Computed values

Within r²SCAN, a nitrogen–yttrium defect pair (N_O–Y_La) in hexagonal La2O3 in P-3m1 (charge q = -1, host site O (CN 6, d(O–La) = 2.73 Å)) (remark: such values missed their lab check, which had only other elements) is found to have a La 3d BE(defective) − BE(pristine), initial state only, 2-atom mean for the lower-valued of 2 kinds of site at 3.0 Å from the defect centre of -0.38 eV, an initial-state La 3d core-level binding energy shift relative to the pristine crystal, averaged over 2 atoms at 3.0 Å from the defect center (higher value of 2 inequivalent site types at that distance) of -0.27 eV, a La 3d E_B(defective) − E_B(pristine) in the initial-state picture for an atom 4.1 Å from the defect centre of -0.20 eV and a La 3d E_B(defective) − E_B(pristine) in the initial-state picture for an atom 4.3 Å from the defect centre of -0.18 eV.